Calculated properties

formula  space group  system  theory  remark  WF [eV]  experiment
CoPd2Ni  Pmm2  (110)-oriented surface, 8.5 Å thick film  DFT-r2SCAN  -  4.92  -
CoNiGeSi  P21  (100)-oriented surface, 4.6 Å thick film  r2SCAN+rVV10  -  4.73  -
rock-salt YAs  Fm-3m  (001) surface, 17.2 Å film  DFT-PBEsol  doubtful  4.11  -
ordered PtGe0.5Si0.5  Pmma  (100)-oriented surface, 7.3 Å thick film  DFT-PBE  -  4.92  -
dinickel silicide  Pnma  (100)-oriented surface, 9.8 Å thick film  PW91  -  4.70  Ni2Si (Pnma): work function = 4.94 eV
antimony telluride  -  neutral Te-on-Sb antisite defect (TeSb) in a sheet, 35 atoms per supercell  DFT-PBE  -  4.19  -
Sc2Ni2Sn  P4/mbm  (100)-oriented surface, 10.7 Å thick film  DFT-r2SCAN  -  3.23  -
LaIrP  I41md  (110)-oriented surface, 7.3 Å thick film  DFT-PBEsol  -  3.48  -
BAlN2  Pmn21  (010)-oriented surface, 5.0 Å thick film  RPBE  -  4.51  -
tetragonal cesium superoxide  -  (100)-oriented surface, 4.5 Å thick film  PBE+D3  -  3.51  -
C54 titanium digermanide  Fddd  (100)-oriented surface, 3.8 Å thick film  optB88-vdW  -  4.24  -
FeSb  P63/mmc  (10-10) surface, 3.4 Å film  DFT-PBEsol  -  4.62  -
dicobalt boride  I4/mcm  (101)-oriented surface, 4.8 Å thick film  DFT (LDA)  -  5.19  -
Zr2TeSe3  -  sheet  RPBE  -  4.92  -
PtTe  R-3m  sheet, 4 layers  rev-vdW-DF2  -  4.78  -
fcc copper  -  (110)-oriented surface, 3.8 Å thick film  DFT (LDA)  -  4.80  work function = 4.48 eV (fcc, single crystal, (110) face, photoemission)
chromium monoboride  -  (001) thin film, roughly 7 Å in thickness, outermost Cr sites occupied by W  DFT-PBE  doubtful  4.35  -
CoFe  P-6m2  (11-20)-oriented surface, 6.1 Å thick film  DFT (LDA)  doubtful  4.30  -
cobalt  -  (0001) thin film, roughly 12 Å in thickness, outermost Co sites occupied by Ir  DFT-PBE  -  5.41  -
W  Im-3m  (110) surface, 11.2 Å film  DFT-PBEsol  -  4.86  work function = 5.25 eV (bcc, single crystal, (110) face, field emission retarding potential)
pyrite-type SiP2  Pa-3  (001) surface, 11.4 Å film  optB88-vdW  -  5.13  -
PtPdGeSi  Pmn21  (100)-oriented surface, 7.1 Å thick film  PW91  -  4.73  -
ZrNi4As2  P42/mnm  (001)-oriented surface, 5.6 Å thick film  DFT (LDA)  -  4.66  -
Sc2CN  P4/mmm  (110)-oriented surface, 6.9 Å thick film  DFT-PBEsol  -  4.22  -
L12 Ni3Fe  Pm-3m  (111)-oriented surface, 4.0 Å thick film  DFT-PBEsol  -  5.13  -
SrAu2  P6/mmm  (11-20)-oriented surface, 7.2 Å thick film  DFT-PBE  -  3.50  -
RuNiAl2  P4/mmm  (110)-oriented surface, 4.2 Å thick film  DFT-PBEsol  -  4.84  -
TiW2  Fmmm  (100)-oriented surface, 6.3 Å thick film  DFT-PBEsol  -  3.97  -
RhNiAs  P4/nmm  (100)-oriented surface, 5.3 Å thick film  DFT-PBEsol  -  4.97  -
ordered W0.5Mo0.5C  P-3m1  (10-10)-oriented surface, 5.1 Å thick film  DFT-PBE  -  4.59  -
VTaC2  R-3m  (10-10)-oriented surface, 3.5 Å thick film  rev-vdW-DF2  -  4.20  -
Hf5C2N3  R-3m  (100)-oriented surface, 5.6 Å thick film  DFT-PBE  -  4.89  -